Computed values

crystal  system  method  remark  Hf 4f7/2 BE shift from the substrate signal [eV]  initial-state Hf 4f7/2 chemical shift referenced to the substrate signal [eV]  final-state contribution to the Hf 4f7/2 core-level shift relative to the substrate peak [eV]
HfO2(001) (monoclinic, hydroxylated, bridging OH at 7.6 nm⁻²)  surface Hf atom (bonded to 7 O; 1.3 Å below the adsorbate-free surface's top heavy atom) beside reacted XeF2 (split into Xe (with no bond to the surface) and 2 × F (on Hf)), surface coverage 0.95 nm⁻²  r2SCAN ΔSCF on r2SCAN+rVV10 geometries  its lab check passed, but had no case like this; other products may be lower; less sure for a transition metal in a compound  0.35  0.14  0.21